Simulation summary

We ran r2SCAN + T-matrix and Boltzmann transport on a Mn dopant on a Si site (MnSi) in 4H-SiC (P63mc) (orientation-averaged, quasicubic silicon position in the 4H lattice, net charge -2, 5 unpaired e⁻, defect conc. 1 x 10^20 cm^-3, free-carrier scattering not included) (remark: this method missed its lab check on dopants that give free carriers; the defect's scattering is probably a little low; leaves out scattering by the defect's spin or reorientation) and found that its κL at 200 K is 376 W/(m·K), its κL at 400 K is 149 W/(m·K) and its κL at 600 K is 99.1 W/(m·K).
We ran harmonic transition-state theory on rev-vdW-DF2 on the reaction TiCpCl* → TiCl* + (Cp)* on Si-terminated C54-TiSi2(111) (remark: this method missed its lab check on barriers; the saddle is mainly another motion than the bond's breaking) and found that its log₁₀ of the forward rate constant kf (s⁻¹) at 200 °C is 0.0, its log₁₀ of the forward rate constant kf (s⁻¹) at 300 °C is 2.4 and its log₁₀ of the forward rate constant kf (s⁻¹) at 400 °C is 4.0.
When an O atom (bonded to 3 In and 1 Zn; to 4 In without the defect; 3.74 Å from the defect) at interstitial H (charge -1; as a hydroxyl; nearest metals In at 2.6 Å, In at 2.7 Å, In at 2.7 Å, Zn at 2.9 Å and Zn at 3.1 Å) in amorphous In-Zn oxide (In:Zn = 1:1) is calculated with HSE06 on r2SCAN geometries (remark: such values missed their lab check; a learned potential made the glass; metals trap two of the electrons, and in HSE06 such forms are almost never as stable as charge +1; includes a lasting rearrangement of the glass), the ¹⁷O quadrupolar coupling constant C_Q is 3.11 MHz.
When a free-standing (100) film of 4 cation layers cut from α-PbO2-type (Pbcn) GeO2 (indexed on a 4.3 × 5.3 × 4.8 Å cell, bare) is calculated with r2SCAN+rVV10 (remark: not checked against measurements), the avg. bond length (cation layer no. 1 from the surface, top/bottom avg.) is 1.837 Å and the avg. bond length (cation layer no. 2 from the surface, top/bottom avg.) is 1.886 Å.
We ran transition-state theory on r2SCAN+rVV10 on the reaction MoCl5 → MoCl4* + Cl* at a full inhibitor layer of aniline (bound by aniline → C6H6N* + ½ H2; 3.4 per nm²) on bare WC(0001), ending in W (0.88 nm² supercell, gas pressure 10 Pa) (remark: not checked against measurements; each molecule is taken to wait as the bound ion; from a constrained structure, not a true saddle; other bonds change too; the adsorbed precursor is ionized, so this holds only at about one per cell; the top may be a constrained point on the way into the layer; with estimated vibrations) and found that its lg(r_net / s⁻¹) per site, competing pathways excluded, T = 250 °C is 2.2, its lg(r_net / s⁻¹) per site, competing pathways excluded, T = 400 °C is 3.8 and its lg(r_net / s⁻¹) per site, competing pathways excluded, T = 550 °C is 4.0.
We ran transition-state theory on r2SCAN+rVV10 on tricarbonyl(1,3-cyclohexadiene)ruthenium adsorbed on a full inhibitor layer of bis(dimethylamino)dimethylsilane (bound by SiMe2(NMe2)2 → SiC6H17N2* + ½ H2; 1.9 per nm²), less one molecule per cell, on bare Ru(0001) surface (in-plane cell area 1.57 nm²) (remark: not checked against measurements; with estimated vibrations) and found that its Ea(molecular desorption, 250 °C) in the Arrhenius rate law is 3.87 eV, its log₁₀ of the Arrhenius prefactor for desorption of the intact molecule, in s⁻¹, at 250 °C is 20.9, its log10 k_des (k_des in s⁻¹) for desorption of the intact molecule at 150 °C is -25.2, its log10 k_des (k_des in s⁻¹) for desorption of the intact molecule at 250 °C is -16.4 and its log10 k_des (k_des in s⁻¹) for desorption of the intact molecule at 350 °C is -10.4.
We ran transition-state theory on optB88-vdW//r2SCAN+rVV10 on benzenethiol adsorbed on bare Cu(111) surface (0.88 nm² supercell, gas pressure 10 Pa) (remark: not checked against measurements) and found that its log₁₀ of the equilibrium fractional surface coverage of the undissociated molecule at 250 °C, reactions excluded is -4.4.
We ran ωB97M-V//ωB97X-D3(BJ) on gaseous W(iPr)F5 (name: pentafluoro(isopropyl)tungsten) (remark: DFT may falsely share the charge between the ion's pieces) and found that its energy change of the cation on relaxation from the neutral geometry (cation consists of weakly bound fragments) is -2.01 eV.
We ran r2SCAN-D4//ωB97X-D3(BJ) on the capture of a free electron by vapor-phase Fe(C4H6)(CO)3 with dissociation to Fe(C4H6)(CO)2⁻ + CO (ligand: butadiene) (remark: not checked against measurements; the double hybrid and the other functionals disagree) and found that its thermochemical reaction threshold ΔE(0 K) is 0.23 eV.
When an ordered monolayer of the sulfonic acid C8H18O3S (R-SO3H → RSO3* + ½ H2, R = octyl) on pristine W(110) (packing density 3.54 molecules/nm², 1 per supercell) is calculated with r2SCAN+rVV10 on rev-vdW-DF2 geometries (remark: this kind of calculation missed its lab check; such changes were mostly too negative), the Φ_coated − Φ_uncoated is -3.26 eV.
When an O vacancy near the interface of SiO2 on 4H-SiC, polar (0001)/(000-1) faces (0.9 Å from interface 1 on the amorphous SiO2 side, Si-face (0001) 4H-SiC/SiO2 interface, bonded to 2 Si atoms) is calculated with HSE06 (remark: one site in one model), the net spin polarization N↑ − N↓ in charge state +2 is 0.00 Bohr magnetons and the d_min(Si–Si) across the vacancy, q = +2 is 4.43 Å.
When one Al atom on a free-standing octahedral (1T) PtS2 monolayer missing one S atom from its upper face is calculated with rev-vdW-DF2 on r2SCAN+rVV10 geometries (remark: the same calculation in r2SCAN+rVV10 missed its lab check; a lower state that displaces an atom of the sheet isn't counted), the binding energy at the most stable site, relative to the free atom (positive = bound) is 3.66 eV and the lowest-energy-site energy with respect to an adatom on the pristine monolayer is -1.94 eV.
We ran transition-state theory on rev-vdW-DF2//r2SCAN+rVV10 (no better than guessing on published processes) on the initial uptake of (1,3-cyclohexadiene)(p-cymene)ruthenium with no inhibitor on bare Ru(0001) vs. methylated a-SiO2 as a SiOCH model (2.8 nm⁻² Si-CH3, 1.4 nm⁻² OH) (10 Pa precursor partial pressure) (remark: this method missed its lab check on sticking probabilities; first steps on ideal surfaces, not a film's selectivity; one patch of a glass that a learned potential made; the limits are for a further step that takes 1 s or no time; the slab may have a lower form; this approach missed its lab check on selectivity; uptake on Ru(0001) may be too high; uptake on SiOCH may be too low) and found that its lower bound on the orders of magnitude by which uptake is faster on Ru(0001) than on SiOCH at 150 °C is 9.8, its lower bound on the orders of magnitude by which uptake is faster on Ru(0001) than on SiOCH at 250 °C is 9.3, its lower bound on the orders of magnitude by which uptake is faster on Ru(0001) than on SiOCH at 350 °C is 9.0, its upper end of the range of log10(rate on Ru(0001) / rate on SiOCH) for uptake at 150 °C is 16.1, its upper end of the range of log10(rate on Ru(0001) / rate on SiOCH) for uptake at 250 °C is 16.9 and its upper end of the range of log10(rate on Ru(0001) / rate on SiOCH) for uptake at 350 °C is 17.4.
We ran PBE0-D3(BJ)//ωB97X-D3(BJ) on the gas-phase dissociative ionization e⁻ + Hdmap → (CH3)2NCH2C(CH3)OH⁺ (rearranged) + H + 2 e⁻ (parent molecule: 1-dimethylamino-2-propanol) and found that its thermochemical reaction threshold ΔE(0 K) is 8.66 eV.
We ran ωB97X-D3(BJ) on the pre-reaction adduct of MoO2Br2 and SiH3NHSiH3 on the gas-phase pathway to MoO(N(SiH3)2)(OH)Br2 (singlet; second reactant: a molecular model of an imide bridge; surface modeled: silicon nitride) and found that its distance between the H and N atoms whose bond is broken in the reaction is 1.02 Å, its Mayer bond order for the hydrogen–nitrogen bond that undergoes cleavage in the reaction is 0.89, its Mo–N distance (bond formed in the reaction) is 2.28 Å, its Mo–N Mayer BO (bond made in the reaction) is 0.44, its H–O distance (bond formed in the reaction) is 3.13 Å and its H–O Mayer BO (bond made in the reaction) is 0.00.
When the reaction Si-H + HBr → Si-Br + H2 of one molecule with one Si-H bond in hydrogenated a-SiCN containing 39 atom % H (Si36N22C28H54 supercell) (at one 1.5 Å Si–H bond selected for a low transition-state energy, attacked Si coordinated by 1 H, 2 N and 1 C, leaving H by 1 Si) is calculated with r2SCAN+rVV10 (remark: the glass is a bond-switching model), the calculated gamma-point energy gap of the simulation cell before exposure to the molecule is 3.94 eV, the calculated Eg(Γ) of the cell in the reactant complex is 3.95 eV, the calculated zone-centre energy gap of the cell at the reaction's saddle point is 3.24 eV and the calculated band gap Eg of the simulation cell (Γ point, product) is 3.96 eV.